Simulation summary

Task: estimate the LDA result for ordered WSe1.5Te0.5 (Imm2, No. 44) (Imm2 order with 36% unlike pairs).
Answer: theoretical minimum direct band gap 0.909 eV

Q: What does GGA-PBEsol give for InTaC2 (P6_3mc, No. 186) (remark: doubtful)?
A: The average electronic part of the relative permittivity is 13.35 and the n_∞ (orientational average) is 3.654.

Q: What does r²SCAN give for half-Heusler TiCoSb (at 6 GPa)?
A: The minimum optical phonon frequency ω_min at the Γ point (imaginary modes negative) is 251.7 1/cm.

Task: estimate the GGA-PBEsol result for CoAgCu2 (P2, No. 3).
Answer: crystal density 9.726 g/cm^3, mean NN distance 2.535 Å, lattice parameter a 4.414 Å, b 5.307 Å, lattice constant c 4.502 Å and β (conventional cell) 107.9 °